First-principles data

Task: estimate the DFT-PBE result for HfZrO$_{4}$ [I4$_{1}$/a, tetragonal] (+1.6% [001] uniaxial strain, lateral dimensions fixed).
Answer: calculated minimum direct band gap 4.450 eV

Q: What does MACE-MPA-0 (machine-learned potential) give for ZrZn$_{2}$ [Fd$\bar{3}$m, cubic] (at the lattice parameters of TaZn$_{2}$) (remark: without LO-TO splitting)?
A: The highest phonon wavenumber at q = 0 (without LO–TO splitting) is 322 cm-1.

Task: estimate the DFT-PBEsol result for Cu4As2Se [P-6m2].
Answer: heat of formation 0.3 eV/atom

Q: What does DFT-PBE give for Li$_{2}$PbO$_{2}$ [C2/c, monoclinic] (remark: doubtful)?
A: The hole effective mass m$_{h}$* harmonically averaged over directions is 1.532 m0.